{"compound": "Li2Tl3NpS6", "space_group": "C2/m, #12", "method": "DFT (r2SCAN)", "electron effective mass [electron masses]": 36.00}
{"compound": "Zr5Pb3Se", "space_group": "P6_3/mcm, #193", "method": "DFT (r2SCAN)", "plasma frequency [eV]": 2.24, "rms Fermi velocity [×10⁵ m/s]": 3.53, "resistivity times mean free path [×10⁻¹⁶ Ω m²]": 37.8, "lowest plasma frequency [eV]": 1.97, "highest plasma frequency [eV]": 2.71, "resistivity times mean free path along best axis [×10⁻¹⁶ Ω m²]": 27.2}
{"compound": "Pd9ZnIn2", "space_group": "P4/mmm, #123", "method": "DFT (r2SCAN)", "electrons per atom (filled shells, Pd 4d)": 9.4, "band centre from the Fermi level (filled shells, Pd 4d) [eV]": -2.54, "electrons per atom (filled shells, Zn 3d)": 10, "band centre from the Fermi level (filled shells, Zn 3d) [eV]": -6.92, "electrons per atom (filled shells, In 5s)": 1.1, "band centre from the Fermi level (filled shells, In 5s) [eV]": -6.06}
{"compound": "MgPt7As2", "space_group": "I4/mmm, #139", "method": "DFT (r2SCAN)", "formation energy [eV per atom]": -0.41}